First-principles data

HSEsol predicts that SrCu2ThTe4 (space group C2/m) has a ΔHf of -1.08 eV/atom.
r2SCAN predicts that O6ReSb (space group Ima2) has a ΔHf of -1.52 eV/atom.
r2SCAN+rVV10 gives CaSnSe2 (space group R-3m) a net magnetic moment μ of 0.00 μB/atom.
PBE gives RbVTe2 (rubidium vanadium telluride) (space group R-3m) a maximum local moment m_max of 2.09 μB, a volume magnetization μ0M of 0.19 T, an absolute spin polarisation at the Fermi level of 100 % and a min(E_non-FM) − EFM of 1 meV per magnetic atom.
r2SCAN predicts that O4S2Zr3 (space group Imm2) has a ΔHf of -3.02 eV/atom.
r2SCAN+U+rVV10 predicts that ClO3Sr2V (space group Pmmn) has a calculated minimum vertical gap between the valence and conduction bands of 1.37 eV.
G₀W₀@r2SCAN gives BeCN2 (space group I-42d) (start: r²SCAN) a minimum direct G0W0 band gap (r2SCAN starting point) of 7.29 eV and an offset of the smallest direct gap above the band gap in G0W0 starting from r2SCAN of 0.06 eV.
r2SCAN predicts that Mn2VSbO6 (space group R3) has a maximum local moment m_max of 4.09 μB, a volume magnetization μ0M of 0.21 T and a min(E_non-FM) − EFM of -37 meV per magnetic atom.